When tetragonal MnCoZn₄ in P4/mmm (-1% uniaxial strain along [100]) is calculated with DFT (LDA), the density of states within about 0.2 eV of the Fermi energy is 0.591 states/eV per atom, the DOS spin polarization near E_F is -15.90 % and the maximum local spin moment is 2.543 μB.
When TiAl2Si in I4/mmm is calculated with SevenNet-l3i5 (machine-learned potential), the B_0 is 108 GPa.
When Ta3Nb3As3Sb2P in C2 is calculated with hybrid DFT (HSE06), the E_f is -0.6 eV/atom.
We ran SOGGA on trigonal InGa₄AlSb₆ in P3m1 (-1.5% uniaxial strain along [11-20]) and found that its calculated E_g is 0.0 eV.
When Y2PdTe in R3m is calculated with DFT-PBEsol, the calculated E_g is 0.0 eV.
When orthorhombic Na₃HF₂ in Immm (+1.6% uniaxial strain along [001], other dimensions held) is calculated with N12-SX, the calculated minimum direct energy gap is 6.906 eV.
We ran MACE-MPA-0 (machine-learned potential) on orthorhombic SrSnO₂ in Pmmn and found that its lowest ω_opt(Γ) (< 0 if imaginary) is 35.55 cm^-1.
We ran optB88-vdW on tetragonal HfNb₂Mo in P4/mmm and found that its density of states within about 0.2 eV of the Fermi energy is 1.219 states/eV per atom and its Fermi-surface average of v_F is 4.217 10⁵ m/s.
When trigonal Sn₂GePb₅ in P3m1 is calculated with DFT (LDA), the E_f is 0.3 eV/atom.
We ran PET-OMAD-S (machine-learned potential) on cubic BaPbW₂O₆ in Fm3̄m and found that its Voigt–Reuss–Hill shear modulus is 63.72 GPa, its VRH Young's modulus is 172.9 GPa, its largest normal-mode wavenumber at the simulation cell's Brillouin-zone center is 670.8 cm^-1, its Voigt-Reuss-Hill Poisson ratio ν_VRH is 0.357, its polycrystalline P-wave velocity is 5.241 km/s and its transverse wave speed c_T in a polycrystalline solid is 2.474 km/s.
When tetragonal KLi₂BN₂ in I4/mmm is calculated with PET-OMAD-S+D3(BJ) (machine-learned potential), the V/N is 11 Å^3/atom.
We ran PET-OMat-S (machine-learned potential) on ZrTiVO in Immm and found that its Voigt–Reuss–Hill shear modulus is 39.51 GPa, its VRH Young's modulus is 107.2 GPa, its largest normal-mode wavenumber at the simulation cell's Brillouin-zone center is 482.1 cm^-1, its formation energy referenced to the Cmmm phases of ZrTi₂O and ZrV₂O is -21.83 meV per atom, its Voigt-Reuss-Hill Poisson ratio ν_VRH is 0.356 and its polycrystalline P-wave velocity is 5.556 km/s.